Compound	Space group	Case	Theory	Result
CdGaPTe	R3m, no. 160	-	optB88-vdW	electronic DOS in a window of about ±0.2 eV centered on the Fermi energy 0.086 states/eV per atom
Ca<sub>2</sub>YTe<sub>3</sub>	P-3m1, no. 164	-	DFT (PBEsol)	electronic DOS in a window of about ±0.2 eV centered on the Fermi energy 0.274 states/eV per atom; Voigt–Reuss–Hill shear modulus 28.56 GPa; aggregate Young's modulus Y (VRH) 71.64 GPa; C11 84.94 GPa; C12 24.55 GPa; C13 36.03 GPa
TiAuAl	P6<sub>3</sub>/mmc, no. 194	+1.5% biaxial strain in the (10-10) plane	MS-PBEl	electronic DOS in a window of about ±0.2 eV centered on the Fermi energy 0.877 states/eV per atom; strain energy per atom 5.200 meV per atom; average in-plane stress (tensile positive) 3.454 GPa
NbAu<sub>6</sub>Ag	C2/m, no. 12	-1.2% uniaxial strain along [001]	r2SCAN-L	electronic DOS in a window of about ±0.2 eV centered on the Fermi energy 0.466 states/eV per atom